First-principles data

When Ru(cyclo-CH2CHCHCHCHCH)(C6H6)* → Ru(C6H6)* + cyclo-CH2CHCHCHCHCH* on Ru(10-15) is calculated with harmonic transition-state theory on RPBE//rev-vdW-DF2 (remark: an adsorbate's ring lies on the surface, and has nearly left its metal), the log10(kf/s⁻¹) at 200 °C is 10.1, the log10(kf/s⁻¹) at 300 °C is 10.7 and the log10(kf/s⁻¹) at 400 °C is 11.1.
When the reaction Ni(tmeda)Cl2* + AlH3* → Ni(tmeda)Cl* + AlH3Cl* on Al-terminated Ni2Al3(10-11) (tmeda: tetramethylethylenediamine) is calculated with harmonic transition-state theory on RPBE//rev-vdW-DF2 (remark: an earlier saddle may be higher), the log10 of the forward rate constant in site⁻¹ s⁻¹ at 200 °C and unit coverages is 6.6, the log10 of the forward rate constant in site⁻¹ s⁻¹ at 300 °C and unit coverages is 7.7, the log10 of the forward rate constant in site⁻¹ s⁻¹ at 400 °C and unit coverages is 8.5 and the lg(k_rev/s⁻¹) at 300 °C, site-normalised, unit coverages is 1.5.
We ran harmonic transition-state theory on RPBE//rev-vdW-DF2 on the reaction SiCl4* → SiCl3* + Cl* on Si-terminated tetragonal WSi2(112) precovered with 12.1 O per nm² (1.24 nm² cell) (remark: the surface itself rearranges; the barrier may be too high, as the path starts above the reactants' lowest state; the layer rearranges into a higher form than its reference, and a lower one may exist; may include a further rebuilding of the surface; the barrier may be too low, as DFT didn't follow the whole path; may be too fast, as any rise to the separated fragments isn't counted; the reactant is unbound in this method, so this means little) and found that its log10(kf/s⁻¹) at 200 °C is -12.0, its log10(kf/s⁻¹) at 300 °C is -7.7 and its log10(kf/s⁻¹) at 400 °C is -4.6.
When the reaction Rh(MeCp)(chd)* + O* → Rh(cyclo[C(CH2)CHCHCHCH])(chd)* + OH* on Rh(100) (chd: 1,3-cyclohexadiene) is calculated with harmonic transition-state theory on r2SCAN+rVV10//rev-vdW-DF2 (remark: the same calculation in rev-vdW-DF2 missed its lab check on barriers; an adsorbed state has a lower form, perhaps behind a barrier), the log10 of the forward rate constant in site⁻¹ s⁻¹ at 200 °C and unit coverages is 4.8, the log10 of the forward rate constant in site⁻¹ s⁻¹ at 300 °C and unit coverages is 6.1 and the log10 of the forward rate constant in site⁻¹ s⁻¹ at 400 °C and unit coverages is 6.9.
We ran harmonic transition-state theory on RPBE//rev-vdW-DF2 on the dissociation of adsorbed TiI4 into adsorbed TiI3 and I on the H-covered, Al-terminated Al3Ti(110) surface (17.1 H nm⁻²) (simulation cell of 1.4 nm² in the surface plane) (remark: the surface itself rearranges; the layer rearranges into a higher form than its reference, and a lower one may exist; an adsorbed state may be short-lived; it may split as it lands; the search may have missed a lower arrangement of the layer; may be too fast, as any rise to the separated fragments isn't counted; the reactant is unbound in this method, so this means little) and found that its log10(kf/s⁻¹) at 200 °C is 13.0, its log10(kf/s⁻¹) at 300 °C is 13.1 and its log10(kf/s⁻¹) at 400 °C is 13.1.
When the reaction IrCp(CO)2* → Ir(cyclo[CCHCHCHCH])(CO)2* + H* on Ir(111) precovered with 5.0 O per nm² (1.61 nm² cell) is calculated with harmonic transition-state theory on r2SCAN+rVV10//rev-vdW-DF2 (remark: the same calculation in rev-vdW-DF2 missed its lab check on clean surfaces' barriers; an adsorbate's ring lies on the surface, and has nearly left its metal; may be too fast, as any rise to the separated fragments isn't counted), the log10(kf/s⁻¹) at 200 °C is 8.8, the log10(kf/s⁻¹) at 300 °C is 9.7 and the log10(kf/s⁻¹) at 400 °C is 10.2.
When the reaction HCHO* → HCO* + H* on Al/Cu-terminated θ-CuAl2(101) is calculated with harmonic transition-state theory on RPBE//rev-vdW-DF2, the log10(kf/s⁻¹) at 200 °C is 3.9, the log10(kf/s⁻¹) at 300 °C is 5.5, the log10(kf/s⁻¹) at 400 °C is 6.7 and the log10 of the probability of reaction per surface impingement from the gas at 300 °C is -4.4.
When the reaction SiH3Cl* → SiH2Cl* + H* on Si-terminated C54-TiSi2(111) precovered with 15.4 F per nm² (1.36 nm² cell) is calculated with harmonic transition-state theory on r2SCAN+rVV10//rev-vdW-DF2 (remark: the same calculation in rev-vdW-DF2 missed its lab check on clean surfaces' barriers; the surface itself rearranges; the layer rearranges into a lower form than its reference; the layer has a lower arrangement that the search missed; the barrier may be too high, as the path starts above the reactants' lowest state; counts from the reactant's rearranged layer; the top may be too high, as its layer is in a higher form than the reactant's; may include a further rebuilding of the surface), the log10(kf/s⁻¹) at 200 °C is -12.9, the log10(kf/s⁻¹) at 300 °C is -8.8 and the log10(kf/s⁻¹) at 400 °C is -5.9.
We ran harmonic transition-state theory on rev-vdW-DF2 on the reaction HCl* → Cl* + H* on Si-terminated IrSi(011) (axes b < a < c) precovered with 12.7 F per nm² (1.57 nm² cell) (remark: this method missed its lab check on clean surfaces' barriers; the surface itself rearranges; the layer rearranges into a lower form than its reference; the layer has a lower arrangement that the search missed; counts from the reactant's rearranged layer; the search may have missed a lower arrangement of the layer; may include a further rebuilding of the surface; the layer is metastable; only an estimate, as no saddle converged) and found that its log10(kf/s⁻¹) at 200 °C is 11.8, its log10(kf/s⁻¹) at 300 °C is 11.6 and its log10(kf/s⁻¹) at 400 °C is 11.4.
When the reaction AlH3(N(CH3)3)* → AlH2(N(CH3)3)* + H* on Al/Ir-terminated IrAl(110) precovered with 2.9 CH2CHCH2 per nm² (1.02 nm² cell) is calculated with harmonic transition-state theory on optB88-vdW//rev-vdW-DF2 (remark: the same calculation in rev-vdW-DF2 missed its lab check on clean surfaces' barriers; a bond is so stretched that an adsorbate may be little more than its pieces; only an estimate, as no saddle converged; may be too fast, as any rise to the separated fragments isn't counted), the log10(kf/s⁻¹) at 200 °C is 8.2, the log10(kf/s⁻¹) at 300 °C is 9.1 and the log10(kf/s⁻¹) at 400 °C is 9.7.
We ran harmonic transition-state theory on rev-vdW-DF2 on the reaction AlCpCl2* → AlCl2* + (Cp)* on Al-terminated NiAl(100) (remark: this method missed its lab check on barriers; an adsorbate's ring lies on the surface, and has nearly left its metal) and found that its log10(kf/s⁻¹) at 200 °C is 12.4, its log10(kf/s⁻¹) at 300 °C is 12.6 and its log10(kf/s⁻¹) at 400 °C is 12.7.
When the reaction CH3CHCH* → CH3CCH* + H* on Al/Cu-terminated η2-CuAl(001) (axes b < c < a) is calculated with harmonic transition-state theory on optB88-vdW//rev-vdW-DF2 (remark: the same calculation in rev-vdW-DF2 missed its lab check on barriers), the log10(kf/s⁻¹) at 200 °C is 3.7, the log10(kf/s⁻¹) at 300 °C is 5.2, the log10(kf/s⁻¹) at 400 °C is 6.3 and the lg(k_rev/s⁻¹) at 300 °C, site-normalised, unit coverages is 4.8.
When the reaction TiCpCl3* + SiI3* → TiCpCl2* + SiClI3* on Si/Ti-terminated Ti5Si3(0001) is calculated with harmonic transition-state theory on optB88-vdW//rev-vdW-DF2 (remark: the same calculation in rev-vdW-DF2 missed its lab check on barriers; the program warned about an electronic state; the path may rise further; a much lower path may exist; only an estimate, as no saddle converged; further bonds break past the saddle), the log10 of the forward rate constant in site⁻¹ s⁻¹ at 200 °C and unit coverages is -5.6, the log10 of the forward rate constant in site⁻¹ s⁻¹ at 300 °C and unit coverages is -2.4 and the log10 of the forward rate constant in site⁻¹ s⁻¹ at 400 °C and unit coverages is -0.2.
We ran harmonic transition-state theory on rev-vdW-DF2 on the reaction Co(tmeda)Cl2* → Co(tmeda)Cl* + Cl* on Co/Si-terminated CoSi(100) precovered with 3.8 I per nm² (1.56 nm² cell, tmeda: tetramethylethylenediamine) (remark: this method missed its lab check on clean surfaces' barriers; the search may have missed a lower arrangement of the layer; may be too fast, as any rise to the separated fragments isn't counted) and found that its log10(kf/s⁻¹) at 200 °C is 8.1, its log10(kf/s⁻¹) at 300 °C is 8.8 and its log10(kf/s⁻¹) at 400 °C is 9.3.
When the reaction Mo(NH3)P(PF3)4* → Mo(NH3)(PF3)4* + P* on Mo/N-terminated β-Mo2N(001) is calculated with harmonic transition-state theory on optB88-vdW//rev-vdW-DF2 (remark: the same calculation in rev-vdW-DF2 missed its lab check on barriers), the log10(kf/s⁻¹) at 200 °C is 4.1, the log10(kf/s⁻¹) at 300 °C is 5.6, the log10(kf/s⁻¹) at 400 °C is 6.7 and the lg(k_rev/s⁻¹) at 300 °C, site-normalised, unit coverages is 4.2.
When Ta(CH3)3Cl2* → Ta(CH2)(CH3)2Cl2* + H* over Si-terminated TaSi2(10-12) in the presence of 3.9 N(CH3)2 per nm² (simulation cell of 1.53 nm² in the surface plane) is calculated with harmonic transition-state theory on r2SCAN+rVV10//rev-vdW-DF2 (remark: the same calculation in rev-vdW-DF2 missed its lab check on clean surfaces' barriers; the surface itself rearranges; the layer rearranges into a higher form than its reference, and a lower one may exist; getting through the layer probably has a higher barrier; may be too fast, as any rise to the separated fragments isn't counted), the log10(kf/s⁻¹) at 200 °C is -8.8, the log10(kf/s⁻¹) at 300 °C is -5.9, the log10(kf/s⁻¹) at 400 °C is -3.8 and the log10 of the reactive sticking coefficient at 300 °C, neglecting site blocking by the layer is -18.7.
We ran harmonic transition-state theory on optB88-vdW//rev-vdW-DF2 on the step ZrF4* + AlH2* → AlH2F* + ZrF3* on ZrAl3(110) (D0_23 structure, Al-terminated) (remark: the same calculation in rev-vdW-DF2 missed its lab check on barriers) and found that its log10 of the forward rate constant in site⁻¹ s⁻¹ at 200 °C and unit coverages is 5.2, its log10 of the forward rate constant in site⁻¹ s⁻¹ at 300 °C and unit coverages is 6.6, its log10 of the forward rate constant in site⁻¹ s⁻¹ at 400 °C and unit coverages is 7.6 and its lg(k_rev/s⁻¹) at 300 °C, site-normalised, unit coverages is 10.4.
When the loss of one F atom from adsorbed CoF2 to the Co/Si-terminated CoSi2(110) surface, leaving CoF* and F* is calculated with harmonic transition-state theory on rev-vdW-DF2 (remark: this method missed its lab check on barriers), the log10(kf/s⁻¹) at 200 °C is 8.5, the log10(kf/s⁻¹) at 300 °C is 9.4, the log10(kf/s⁻¹) at 400 °C is 10.0 and the lg(k_rev/s⁻¹) at 300 °C, site-normalised, unit coverages is -0.3.
When the reaction AlH3(N(CH3)3)* → AlH2(N(CH3)3)* + H* on Al/Sc-terminated Al3Sc(111) precovered with 3.0 (Cp) per nm² (simulation cell of 2.03 nm² in the surface plane) is calculated with harmonic transition-state theory on optB88-vdW//rev-vdW-DF2 (remark: the same calculation in rev-vdW-DF2 missed its lab check on clean surfaces' barriers; the surface itself rearranges; may include a further rebuilding of the surface; no saddle, as the path falls straight to the products; may be too fast, as any rise to the separated fragments isn't counted), the log10(kf/s⁻¹) at 200 °C is 11.4, the log10(kf/s⁻¹) at 300 °C is 11.5, the log10(kf/s⁻¹) at 400 °C is 11.6 and the log10 of the reactive sticking coefficient at 300 °C, neglecting site blocking by the layer is 0.0.
When F transfer from adsorbed MoF6 to the Mo/Si-terminated tetragonal MoSi2(110) surface to give MoF5* and F* is calculated with harmonic transition-state theory on rev-vdW-DF2 (remark: this method missed its lab check on barriers; DFT didn't follow the whole path), the log10(kf/s⁻¹) at 200 °C is 10.9, the log10(kf/s⁻¹) at 300 °C is 11.2, the log10(kf/s⁻¹) at 400 °C is 11.4, the lg(k_rev/s⁻¹) at 300 °C, site-normalised, unit coverages is -3.8 and the log10 of the probability of reaction per surface impingement from the gas at 300 °C is 0.0.
When the surface reaction MoF6(ads) + BH2(ads) → MoF5(ads) + BH2F(ads) on Mo(111) is calculated with harmonic transition-state theory on RPBE//rev-vdW-DF2 (remark: the path may rise further; only an estimate, as no saddle converged), the log10 of the forward rate constant in site⁻¹ s⁻¹ at 200 °C and unit coverages is 3.6, the log10 of the forward rate constant in site⁻¹ s⁻¹ at 300 °C and unit coverages is 4.9, the log10 of the forward rate constant in site⁻¹ s⁻¹ at 400 °C and unit coverages is 5.9 and the lg(k_rev/s⁻¹) at 300 °C, site-normalised, unit coverages is 0.0.
When the reaction (Cp)* → cyclo[CCHCHCHCH]* + H* on Ni-terminated δ-Ni2Si(100) (axes b < a < c) precovered with 15.3 Si per nm² (simulation cell of 1.05 nm² in the surface plane) is calculated with harmonic transition-state theory on r2SCAN+rVV10//rev-vdW-DF2 (remark: the same calculation in rev-vdW-DF2 missed its lab check on clean surfaces' barriers; the surface itself rearranges; the barrier may be too high, as the path starts above the reactants' lowest state), the log10(kf/s⁻¹) at 200 °C is 1.0, the log10(kf/s⁻¹) at 300 °C is 3.3 and the log10(kf/s⁻¹) at 400 °C is 5.0.
We ran harmonic transition-state theory on optB88-vdW//rev-vdW-DF2 on Si3H8* → SiH3SiHSiH3* + H* over Si-terminated NiSi2(111) in the presence of 1.7 PF3 per nm² (simulation cell of 1.15 nm² in the surface plane) (remark: the same calculation in rev-vdW-DF2 missed its lab check on clean surfaces' barriers) and found that its log10(kf/s⁻¹) at 200 °C is 5.7, its log10(kf/s⁻¹) at 300 °C is 6.9, its log10(kf/s⁻¹) at 400 °C is 7.7 and its log10 of the reactive sticking coefficient at 300 °C, neglecting site blocking by the layer is -3.2.
When the reaction HfH(NH2)Cl* → HfHCl* + NH2* on Hf/N-terminated HfN(100) is calculated with harmonic transition-state theory on rev-vdW-DF2 (remark: this method missed its lab check on barriers), the log10(kf/s⁻¹) at 200 °C is 0.1, the log10(kf/s⁻¹) at 300 °C is 2.4, the log10(kf/s⁻¹) at 400 °C is 4.0 and the lg(k_rev/s⁻¹) at 300 °C, site-normalised, unit coverages is 9.7.